Compound  Space group  Case  Theory  Result
VZrTi2Ge2  P-4m2  -1.5% biaxial strain in the (001) plane  PET-OMat-S (machine-learned potential)  volume per atom 16.5 Å³/atom
orthorhombic CdP2  -  -0.5% uniaxial strain along [010]  r2SCAN  strain energy per atom 0.109 meV per atom; stress along the uniaxial loading direction (positive for tension) -0.304 GPa